Formula; Symmetry; Method; Lowest optical phonon at the zone centre (negative if imaginary) [cm⁻¹]
MgHfZn; P4/nmm; BEEF-vdW; 85.64
hexagonal magnesium aluminum boride MgAl2B6; P6/mmm; SevenNet-l3i5 (machine-learned potential); -97.63
La2Rh2Ga; Cmce; GGA-PBEsol; 37.25
monoclinic IrBi2 intermetallic; C2/m; r²SCAN; 51.62
rhombohedral Al5PSb4; R3m; GGA-PBEsol; 37.81
monoclinic CaHOAt; C2/m; PET-MAD-S 1.6 (machine-learned potential); 33.97
trigonal HfNi3Zn2 intermetallic; P-3m1; PET-OMat-S (machine-learned potential); 46.60
trigonal RhCo2Ni intermetallic; P3m1; SevenNet-0 (machine-learned potential); 70.36
Sr2TiO3F2; P4/nmm; SevenNet-l3i5 (machine-learned potential); 44.42
monoclinic palladium platinum germanide Pd3PtGe2; C2/c; SevenNet-0 (machine-learned potential); 23.58
hexagonal Hf6GeAs2; P-62m; PET-OMat-S (machine-learned potential); 73.87
monoclinic hafnium niobium tin sulfide Hf2NbSnS8; P2/m; rVV10; 37.51